C15H13NO3 (P-1, No. 2) / r2SCAN+rVV10 / ⟨q_Bader⟩(C): 0.28 e / ⟨q_Bader⟩(H): 0.06 e / ⟨q_Bader⟩(O): -1.19 e / ⟨q_Bader⟩(N): -1.35 e
RhZnSn4 (I4/mcm, No. 140) / r2SCAN / electron occupation of the 4d subshell per rhodium atom: 8.5 / occupied Rh 4d band center relative to the Fermi level: -2.99 eV / electron occupation of the 3d subshell per zinc atom: 10 / occupied Zn 3d band center relative to the Fermi level: -8.00 eV / electron occupation of the 5s subshell per tin atom: 1.6 / occupied Sn 5s band center relative to the Fermi level: -7.33 eV
RbK2OI (P4/mmm, No. 123) / r2SCAN+rVV10 / EFG V_zz (Rb): -17.4 ×10²¹ V/m² / rubidium electric field gradient (EFG) asymmetry parameter: 0.00 / unsigned quadrupole coupling constant (QCC) of Rb: 56.3 MHz / highest ν_NQR(Rb): 28.2 MHz / EFG V_zz (K): -8.99 ×10²¹ V/m² / potassium electric field gradient (EFG) asymmetry parameter: 0.02
LiAg2Cl6 (P2_1/c, No. 14) / r2SCAN+rVV10 / Ag 4d PDOS at E_F (states/eV/Ag atom): 0.61 / Cl 3p PDOS at E_F (states/eV/Cl atom): 0.51
CoRh4Ga5 (P4/mmm, No. 123) / r2SCAN / electron occupation of the 4p subshell per gallium atom: 2.1 / occupied Ga 4p band center relative to the Fermi level: -4.79 eV
Ni5O8 (R-3m, No. 166) / r2SCAN+U / mean atoms-in-molecules (AIM) basin volume for Ni: 7.5 Å³ / mean atoms-in-molecules (AIM) basin volume for O: 11.9 Å³
CaGe7N10 (Pc, No. 7) / r2SCAN shifted to the HSE06 gap / threshold energy for direct absorption of 1 per micrometer: 3.89 eV / computed blueshift of the absorption onset from the bandgap: 0.22 eV / threshold energy for direct absorption of 10 per micrometer: 4.99 eV / direct absorption coefficient at 589 nm: 0.00 per μm / ideal solar cell efficiency η (thickness L = 0.5 μm, direct absorption): 0.2 %
ScHf2Co9 (R-3m) / r2SCAN / mean atoms-in-molecules (AIM) basin volume for Sc: 10.7 Å³ / mean atoms-in-molecules (AIM) basin volume for Hf: 13.6 Å³ / mean atoms-in-molecules (AIM) basin volume for Co: 13.4 Å³
Ca2InBiAs (P2_1/m, No. 11) / r2SCAN+rVV10 / unsigned quadrupole coupling constant (QCC) of Bi: 735 MHz / highest ν_NQR(Bi): 120 MHz / EFG V_zz (As): 12.7 ×10²¹ V/m² / arsenic electric field gradient (EFG) asymmetry parameter: 0.34 / unsigned quadrupole coupling constant (QCC) of As: 95.5 MHz / highest ν_NQR(As): 48.7 MHz
BaFeAgP (P4/nmm, No. 129) / r2SCAN / formation enthalpy: -0.56 eV/atom
YNi4Sn12 (Im-3, No. 204) / r2SCAN / bulk modulus K: 81 GPa
BaMg3Ir (Pm-3m, No. 221) / r2SCAN / real part of the dielectric function at 633 nm: 9.0 / ε_2 at 633 nm: 11
C11H9CuIN3O (P-1, No. 2) / r2SCAN+rVV10 shifted to the HSE06 gap / computed blueshift of the absorption onset from the bandgap: 0.04 eV / threshold energy for direct absorption of 10 per micrometer: 3.71 eV / direct absorption coefficient at 589 nm: 0.00 per μm / ideal solar cell efficiency η (thickness L = 0.5 μm, direct absorption): 7.3 %
FeNi2PtN (P4/mmm, No. 123) / r2SCAN / unscreened Drude plasma frequency ħω_p: 3.89 eV / minimum Drude plasma frequency over polarization directions: 3.50 eV / lowest plasmon energy ħω_pl: 23.98 eV / opaque-surface solar absorptance α_sol: 43 % / fraction of daylight transmitted by a 10-nm-thick film: 22 % / width of the hyperbolic region: 0.00 eV
Sr2Ti2As2OF2 (I4/mmm, No. 139) / r2SCAN / CBM effective mass: 0.93 m_e
Y4NSe2S (P2/m, No. 10) / r2SCAN / unscreened Drude plasma frequency ħω_p: 3.21 eV / minimum Drude plasma frequency over polarization directions: 2.31 eV / lowest plasmon energy ħω_pl: 16.93 eV / −ε′/ε″ (633 nm): 0.31 / opaque-surface solar absorptance α_sol: 53 % / fraction of daylight transmitted by a 10-nm-thick film: 59 %
BaCaCoF6 (P-31c) / r2SCAN+U / EFG V_zz (Ba): -4.35 ×10²¹ V/m² / barium electric field gradient (EFG) asymmetry parameter: 0.00 / unsigned quadrupole coupling constant (QCC) of Ba: 24.8 MHz / highest ν_NQR(Ba): 12.4 MHz / EFG V_zz (Ca): 2.30 ×10²¹ V/m² / calcium electric field gradient (EFG) asymmetry parameter: 0.00
TaNb5W6 (Immm, No. 71) / r2SCAN / Drude plasma energy ħΩ_p: 7.66 eV / rms Fermi velocity ⟨v_F²⟩^(1/2): 7.82 ×10⁵ m/s / figure of merit ρ_0λ: 7.21 ×10⁻¹⁶ Ω m² / lowest Drude plasma frequency: 7.28 eV / largest principal plasma frequency: 8.07 eV / ρλ along the most favorable axis: 6.56 ×10⁻¹⁶ Ω m²
Sc4RuCu3 (P4/mmm) / r2SCAN / g(E_F): 0.64 per eV per atom
Sc4PdZn3 (P4/mmm, No. 123) / r2SCAN / bulk modulus K: 90 GPa
CaMg15 (P-6m2, No. 187) / r2SCAN / Drude plasma energy ħΩ_p: 5.29 eV / rms Fermi velocity ⟨v_F²⟩^(1/2): 7.44 ×10⁵ m/s / figure of merit ρ_0λ: 13.9 ×10⁻¹⁶ Ω m² / lowest Drude plasma frequency: 4.45 eV / largest principal plasma frequency: 5.67 eV / ρλ along the most favorable axis: 12.4 ×10⁻¹⁶ Ω m²
CaHfCu10 (Pmmm) / r2SCAN / color coordinate L*: 83 / redness (a*): 1 / b* coordinate in CIELAB colour space: 8 / chroma (C*_ab): 8
K2NpCl7 (C2/c, No. 15) / r2SCAN+U / E_above_hull: 119 meV/atom / theoretical density: 2.94 g/cm^3
Y2Ni2Sb (P4/mbm, No. 127) / r2SCAN / electron occupation of the 4d subshell per yttrium atom: 2.2 / occupied Y 4d band center relative to the Fermi level: -2.45 eV / electron occupation of the 3d subshell per nickel atom: 8.9 / occupied Ni 3d band center relative to the Fermi level: -1.75 eV / electron occupation of the 5s subshell per antimony atom: 1.5 / occupied Sb 5s band center relative to the Fermi level: -10.07 eV